Relaxed structures from a DFT study of an O vacancy near the interface of Al2SiO5 on GaN(0001)

They can include metastable forms and reference structures, such as a clean host or a free molecule. Learned potentials proposed many of the starting structures, and made any amorphous part.

A periodic cell (Al60Ga150H8N150O151Si30, charge +1, net moment 1 μB), relaxed in HSE06:
549
Lattice="11.037 11.47 0 -11.92 11.47 0 0.5053 -0.5656 23.5528" pbc="T T T"
N -0.294 4.735 0.005
N 4.945 6.302 0.005
N -4.268 8.608 0.034
N -8.351 12.406 0.049
N 3.127 12.406 0.029
N 0.466 1.662 0.085
N 2.689 3.979 0.12
N -3.414 5.549 0.073
N -1.21 7.839 0.088
N 7.222 8.615 0.06
N -10.484 10.144 0.054
N 0.966 10.146 0.053
N -2.127 10.87 0.069
N 9.374 10.874 0.095
N 0.001 13.145 0.071
N 2.236 15.434 0.073
N -3.872 17.038 0.108
N -1.64 19.326 0.084
Ga 3.615 7.559 0.548
Ga -3.485 12.195 0.484
Ga 8.008 12.193 0.521
Ga -6.555 12.973 0.497
Ga 4.926 12.977 0.495
Ga 7.114 15.2 0.539
Ga 3.176 18.998 0.547
Ga -1.619 6.001 0.633
Ga -4.801 6.817 0.614
Ga -5.638 9.835 0.576
Ga 5.829 9.841 0.568
Ga -8.678 10.577 0.625
Ga 2.794 10.569 0.594
Ga -1.256 14.492 0.645
Ga -4.368 15.219 0.575
Ga -7.427 16.009 0.617
Ga 4.048 15.988 0.566
Ga 0.957 16.769 0.61
Ga -2.06 17.479 0.614
Ga -5.245 18.313 0.645
Ga -0.804 2.999 0.664
Ga 1.412 5.311 0.665
Ga 0.566 8.342 0.674
Ga -2.563 9.076 0.72
Ga -11.821 11.38 0.735
Ga -0.359 11.388 0.723
Ga -9.687 13.677 0.717
Ga 1.783 13.67 0.688
Ga 0.144 19.802 0.664
Ga -2.997 20.556 0.733
N -3.892 3.742 2.51
N -7.869 7.566 2.531
N 3.601 7.573 2.545
N -5.64 9.885 2.529
N 5.832 9.89 2.531
N -3.467 12.158 2.468
N 8.019 12.163 2.494
N -6.531 12.918 2.477
N 4.943 12.924 2.476
N -4.335 15.216 2.531
N 4.058 15.973 2.539
N -0.799 2.982 2.605
N 1.418 5.304 2.608
N -1.665 6.04 2.584
N -4.767 6.811 2.571
N 0.548 8.34 2.603
N -2.547 9.101 2.635
N -8.727 10.624 2.571
N 2.741 10.628 2.557
N -11.83 11.382 2.646
N -0.364 11.384 2.637
N -9.635 13.67 2.635
N 1.838 13.668 2.61
N -1.245 14.456 2.588
N -7.42 15.978 2.576
N 0.975 16.768 2.566
N -2.105 17.514 2.57
N -5.212 18.29 2.596
N 0.116 19.808 2.592
N -2.984 20.576 2.646
Ga -2.58 2.474 3.179
Ga 2.741 4.006 3.214
Ga -0.346 4.77 3.228
Ga -3.446 5.526 3.182
Ga -6.54 6.288 3.169
Ga 4.932 6.302 3.184
Ga 1.873 7.074 3.248
Ga -1.218 7.821 3.237
Ga -4.332 8.591 3.205
Ga 7.142 8.604 3.207
Ga -7.405 9.341 3.183
Ga 4.066 9.352 3.18
Ga -10.482 10.118 3.243
Ga 0.991 10.125 3.24
Ga -2.144 10.899 3.224
Ga 9.341 10.903 3.229
Ga -5.215 11.661 3.172
Ga 6.259 11.664 3.171
Ga -8.28 12.403 3.207
Ga 3.191 12.403 3.195
Ga 0.074 13.177 3.244
Ga -3.021 13.939 3.168
Ga -6.098 14.703 3.17
Ga 5.381 14.705 3.159
Ga 2.299 15.472 3.184
Ga -0.786 16.241 3.206
Ga -3.885 17.004 3.183
Ga 1.435 18.53 3.224
Ga -1.654 19.29 3.226
Ga 0.519 1.705 3.259
N -2.56 2.471 5.134
N -3.437 5.529 5.14
N -6.534 6.291 5.128
N 4.936 6.297 5.14
N -7.407 9.35 5.142
N 4.064 9.36 5.144
N -5.204 11.653 5.13
N 6.272 11.658 5.131
N -3.003 13.932 5.122
N -6.094 14.701 5.126
N 5.388 14.706 5.12
N 2.299 15.462 5.142
N -0.781 16.23 5.149
N -3.881 16.998 5.138
N 0.535 1.702 5.2
N 2.738 3.993 5.167
N -0.34 4.763 5.172
N 1.862 7.07 5.191
N -1.218 7.834 5.183
N -4.326 8.594 5.155
N 7.146 8.602 5.155
N -10.491 10.125 5.184
N 0.982 10.128 5.186
N -2.122 10.892 5.169
N 9.359 10.899 5.169
N -8.289 12.404 5.161
N 3.185 12.408 5.154
N 0.092 13.169 5.188
N 1.427 18.532 5.165
N -1.657 19.303 5.169
Ga 0.09 -0.084 5.82
Ga 2.309 2.211 5.811
Ga -0.797 2.98 5.792
Ga -3.886 3.742 5.766
Ga 4.507 4.514 5.773
Ga 1.427 5.277 5.802
Ga -1.668 6.041 5.78
Ga -4.774 6.803 5.768
Ga 6.702 6.807 5.76
Ga -7.839 7.565 5.789
Ga 3.637 7.579 5.799
Ga 0.548 8.35 5.829
Ga -2.561 9.102 5.798
Ga 8.917 9.105 5.777
Ga -5.649 9.867 5.787
Ga 5.821 9.874 5.788
Ga -8.722 10.62 5.814
Ga 2.75 10.627 5.818
Ga -0.353 11.386 5.825
Ga -3.442 12.163 5.792
Ga 8.033 12.167 5.789
Ga -6.528 12.927 5.781
Ga 4.946 12.931 5.775
Ga 1.864 13.686 5.803
Ga -1.239 14.448 5.775
Ga -4.326 15.207 5.756
Ga 4.062 15.981 5.768
Ga 0.987 16.741 5.779
Ga -2.107 17.507 5.759
Ga 0.114 19.81 5.807
N -0.781 2.977 7.744
N -3.876 3.739 7.72
N 4.502 4.511 7.726
N -1.649 6.043 7.724
N -4.772 6.802 7.72
N 6.698 6.803 7.708
N -7.838 7.558 7.734
N 3.642 7.577 7.745
N 8.923 9.104 7.723
N -5.648 9.868 7.739
N 5.82 9.874 7.744
N -3.426 12.16 7.74
N 8.05 12.166 7.738
N -6.532 12.932 7.728
N 4.943 12.937 7.724
N -1.229 14.444 7.722
N -4.322 15.2 7.707
N 4.057 15.982 7.724
N 0.991 16.744 7.721
N -2.094 17.507 7.697
N 0.087 -0.088 7.778
N 2.309 2.201 7.78
N 1.437 5.278 7.75
N 0.563 8.366 7.783
N -2.553 9.096 7.754
N -8.725 10.615 7.778
N 2.747 10.624 7.783
N -0.354 11.38 7.79
N 1.86 13.682 7.774
N 0.128 19.824 7.753
Ga -3.428 5.537 8.311
Ga 7.155 8.585 8.345
Ga -5.201 11.662 8.346
Ga 6.275 11.668 8.341
Ga -0.77 16.227 8.33
Ga -3.876 17.003 8.279
Ga -1.653 19.3 8.312
Ga 0.529 1.696 8.387
Ga -2.544 2.478 8.373
Ga 2.753 4 8.387
Ga -0.328 4.762 8.353
Ga -6.531 6.283 8.39
Ga 4.939 6.286 8.384
Ga 1.887 7.068 8.383
Ga -1.206 7.829 8.366
Ga -4.326 8.583 8.372
Ga -7.401 9.32 8.408
Ga 4.066 9.34 8.432
Ga -10.494 10.135 8.43
Ga -2.13 10.873 8.416
Ga 9.348 10.873 8.398
Ga -8.271 12.393 8.398
Ga 3.198 12.403 8.398
Ga 0.079 13.174 8.386
Ga -2.985 13.947 8.366
Ga -6.094 14.721 8.355
Ga 5.383 14.723 8.354
Ga 2.299 15.483 8.389
Ga 1.44 18.519 8.375
Ga 0.991 10.147 8.467
N -3.398 5.548 10.24
N -3.856 17.016 10.199
N -1.622 19.293 10.233
N -2.522 2.491 10.34
N -0.305 4.752 10.306
N -6.528 6.26 10.348
N 4.931 6.261 10.341
N 1.899 7.064 10.317
N -1.166 7.814 10.307
N -4.336 8.57 10.32
N 7.153 8.569 10.287
N -5.198 11.688 10.273
N 6.281 11.691 10.27
N -2.969 13.965 10.329
N -6.097 14.738 10.307
N 5.384 14.742 10.303
N -0.761 16.22 10.269
N 1.435 18.51 10.311
N 0.524 1.687 10.359
N 2.743 3.987 10.361
N -7.397 9.281 10.359
N 4.069 9.317 10.397
N -10.509 10.167 10.43
N -2.164 10.865 10.391
N 9.319 10.865 10.368
N -8.257 12.379 10.373
N 3.21 12.403 10.366
N 0.066 13.172 10.353
N 2.278 15.489 10.364
N 0.988 10.183 10.483
Ga -4.313 15.272 10.843
Ga -2.086 17.522 10.771
Ga 2.309 2.184 10.893
Ga -3.872 3.797 10.863
Ga 1.445 5.304 10.925
Ga -1.64 6.038 10.851
Ga -4.753 6.774 10.903
Ga 6.717 6.777 10.851
Ga 0.588 8.336 10.941
Ga -5.636 9.884 10.922
Ga 5.857 9.879 10.892
Ga 8.017 12.175 10.946
Ga -6.49 12.939 10.932
Ga 4.981 12.942 10.911
Ga 1.849 13.681 10.874
Ga 0.117 19.794 10.887
Ga -0.762 2.999 10.963
Ga 4.502 4.507 11.024
Ga -2.561 9.028 10.998
Ga 8.927 9.023 10.966
Ga -8.68 10.571 11.02
Ga -0.43 11.415 11.031
Ga 11.049 11.397 11.016
Ga -3.469 12.192 10.951
Ga -1.217 14.489 10.977
Ga 4.05 15.982 11.006
Ga 0.943 16.767 10.993
Ga 3.644 7.528 11.096
Ga 2.818 10.622 11.118
Ga 3.181 18.972 11.076
H -2.438 8.72 12.492
H -2.778 20.218 12.459
O 6.058 10.252 12.62
O -5.536 10.382 12.641
O -2.133 17.245 12.592
O -5.103 17.851 12.633
O -3.861 3.811 12.72
O -1.655 5.65 12.698
O -4.598 6.39 12.693
O 1.831 13.518 12.744
O -4.299 15.318 12.705
O 0.423 19.686 12.698
O 2.299 1.95 12.772
O 1.219 5.482 12.82
O 0.988 8.243 12.756
O -8.309 10.315 12.8
O 7.941 12.492 12.829
O -3.556 12.555 12.831
O -6.402 13.325 12.797
O 5.072 13.265 12.782
O 3.081 18.442 12.834
O -0.384 0.346 12.886
O -0.301 3.138 12.872
O 4.13 4.144 12.89
O 3.585 7.101 12.883
O 3.285 10.655 12.91
O -0.829 11.845 12.882
O -0.815 14.639 12.872
O 3.741 15.611 12.868
O 0.6 16.917 12.899
Al -0.279 4.824 13.444
Al 6.731 13.697 13.399
Al -4.748 13.758 13.429
Al -3.684 16.936 13.423
Al 0.638 1.729 13.502
Al -3.241 5.429 13.524
Al 0.176 13.258 13.493
Al 3.477 13.7 13.529
Al -8.001 13.682 13.587
Al -0.983 16.303 13.591
Al 1.702 18.02 13.749
Al 2.149 6.705 13.752
Al -2.396 11.633 13.858
Al 9.087 11.583 13.884
O 8.203 9.992 14.045
O -3.367 10.099 14.035
Si 6.509 9.986 14.101
Si -5.046 10.09 14.115
Si 0.107 20.288 14.138
Al 6.316 6.974 14.24
Si 0.555 8.862 14.191
Al -5.089 7.056 14.287
Si -8.709 10.706 14.269
Si 4.217 4.749 14.418
O -0.99 8.96 14.449
O -10.3 10.305 14.361
Si 2.878 10.869 14.436
Si 3.86 16.218 14.397
O 1.379 10.207 14.514
O -3.318 7.056 14.627
O 5.96 8.578 14.642
O -5.542 8.651 14.6
O -8.104 12.197 14.613
O -2.664 16.002 14.621
O -3.826 18.426 14.573
O -1.369 20.124 14.638
O 5.537 5.526 14.816
O 3.113 12.456 14.769
O 5.054 17.141 14.832
O -2.696 4.51 14.929
Al 8.857 8.512 14.927
Al -2.637 8.663 14.894
O 1.141 7.543 15.041
O 3.839 14.689 15.044
O 2.418 16.758 15.034
O 0.974 19.129 15.014
O 2.944 5.56 15.097
O 0.398 13.13 15.14
O 6.868 13.774 15.073
O -4.73 13.969 15.109
O -7.963 14.707 15.091
O 0.935 1.668 15.166
O -0.203 5.207 15.205
O 6.111 11.092 15.169
O -5.46 11.197 15.2
O -0.638 16.96 15.443
O 9.431 12.12 15.468
O -2.235 12.188 15.45
O -8.102 10.144 15.72
O 3.583 10.319 15.861
Si -1.588 4.713 16.001
Al -6.867 11.542 16.092
Si -2.143 16.442 16.083
Al 0.116 6.799 16.408
Al 0.081 18.321 16.354
Al 1.083 0.702 16.527
O -2.894 9.235 16.474
O 8.62 9.181 16.468
Al 3.512 13.605 16.468
Si 6.387 13.854 16.55
Si -5.185 13.977 16.606
Al 5.249 10.97 16.655
Al 0.719 12.673 16.723
O -1.253 3.323 16.814
O 5.081 12.855 16.8
O -6.665 13.218 16.761
Al -8.402 14.036 16.789
Al 2.072 16.077 16.808
O -10.676 10.474 16.913
O -2.654 17.698 16.899
O 1.867 3.525 16.993
Al 2.81 5.178 16.974
O -1.591 6.057 16.964
O 0.806 10.846 16.987
Al 9.141 12.718 17.014
O -1.953 15.133 16.987
Al -2.577 12.356 17.061
O 0.922 14.769 17.1
O 6.092 15.288 17.143
O -0.251 8.31 17.209
O -9.161 12.399 17.164
O 2.401 12.555 17.33
O -5.196 15.402 17.301
O 1.433 6.225 17.438
Al -8.803 10.517 17.357
Al 2.67 10.733 17.411
O 1.363 17.6 17.355
O 3.463 15.206 17.538
O -0.586 19.463 17.462
O -4.177 13.019 17.576
O 7.476 13.109 17.551
Al 0.319 3.168 17.675
O 4.064 4.039 17.7
O 3.817 6.707 17.741
O -4.501 6.625 17.816
O 6.572 6.853 17.774
O -7.229 7.209 17.803
O 6.543 10.119 17.798
O -0.098 1.309 17.859
Si 0.405 9.554 17.904
Si 8.149 9.674 17.871
O -7.146 10.86 17.919
Al -0.576 14.714 17.924
Si -3.206 9.411 18.002
O -0.818 12.863 17.951
Si 0.019 20.797 18.042
O 2.014 9.13 18.165
O 4.24 10.807 18.216
O 8.969 11.146 18.237
Al -2.81 6.562 18.279
O -9.37 9.035 18.264
O -4.77 9.552 18.267
O -2.578 11.026 18.329
Al -3.64 18.23 18.258
Al 2.329 7.402 18.485
Al 5.01 15.474 18.492
Al 2.206 18.767 18.453
Si -5.861 6.93 18.616
Si 5.222 6.963 18.602
Al -6.328 15.647 18.6
O -2.574 8.204 18.852
O 8.388 8.448 18.892
Al -5.944 10.42 19.099
O -0.044 3.957 19.167
O -0.247 10.18 19.212
O -0.673 21.583 19.223
O -2.498 5.152 19.283
Al 5.441 10.104 19.265
Al -1.192 11.586 19.317
Al 10.339 11.56 19.288
O 4.899 8.359 19.376
Al 7.126 13.206 19.405
Al -4.421 13.321 19.427
O -0.69 15.658 19.387
O -3.202 16.891 19.387
O -2.223 2.423 19.499
O -2.827 14.134 19.532
O 4.877 16.963 19.464
O 5.317 5.634 19.596
O -5.798 14.343 19.649
O 5.751 14.272 19.586
Si -1.58 3.945 19.68
Si -2.291 15.683 19.808
O 6.679 11.552 19.986
O -4.905 11.66 19.981
O 1.631 18.41 19.997
O 2.033 6.988 20.086
O -0.76 0.837 20.937
O -6.165 9.956 20.892
O -1.295 12.401 20.926
O 5.339 10.07 21.118
O -1.273 3.731 21.31
O 2.335 4.732 21.339
O -5.177 7.5 21.323
O -3.502 9.825 21.264
O -10.144 11.106 21.306
O 1.212 11.095 21.315
O 7.222 13.487 21.329
O 0.94 14.041 21.298
O 1.86 16.196 21.292
O -2.523 18.791 21.34
O 1.443 2.562 21.357
O -2.121 7.25 21.367
O 6.337 7.514 21.369
O -8.561 9.034 21.364
O 2.897 9.095 21.374
O 8.036 9.858 21.376
Si -4.785 10.761 21.437
O -4.31 13.489 21.367
O 4.15 14.129 21.379
O -1.918 15.365 21.416
Al -5.866 5.863 21.484
O 0.278 6.005 21.5
Si 2.39 6.365 21.524
O 4.017 6.716 21.536
Al 4.575 8.472 21.523
O 0.201 8.629 21.48
Si 6.758 10.81 21.508
O -7.33 14.026 21.46
Si 5.783 14.426 21.485
Al -0.022 15.72 21.513
O -5.291 15.965 21.528
O 6.232 15.968 21.474
O -0.109 17.546 21.494
Si 1.922 17.828 21.47
O 3.576 18.172 21.469
O -0.209 20.142 21.477
Al -2.028 2.09 21.551
Al 0.493 4.215 21.642
Al 5.63 5.908 21.551
Al -6.902 8.449 21.634
Al -2.539 13.657 21.569
Si -5.726 14.422 21.571
Al -3.579 8.114 21.692
Al 7.921 8.14 21.712
Al 0.854 0.985 21.788
Al 3.057 3.212 21.835
Si -9.956 9.603 21.838
Si 1.475 9.597 21.831
Al 0.345 12.48 21.778
Al 2.579 14.681 21.782
Si -0.624 7.292 21.888
Si -1.041 18.813 21.889
H -2.938 5.005 22.607
H -1.596 10.222 22.607
H 9.879 10.238 22.631
H 3.586 11.834 22.564
H -7.912 11.852 22.585
H -3.401 16.478 22.643
N -4.791 11.112 23.198
N 6.733 11.144 23.27
N -2.021 1.921 23.442
N 2.292 6.532 23.393
N -2.489 13.407 23.449
N 5.856 14.169 23.398
N 1.869 18 23.364
N -6.028 5.723 23.512
N -6.864 8.758 23.52
N 4.608 8.758 23.501
N -5.627 14.179 23.451
N -0.247 15.651 23.495
